Compound & Space group & Case & Method & Electron affinity [eV] \\
\hline
InGaTe2 & I4/mcm & (101) surface, 7.8 Å film & PBEsol & 4.02 \\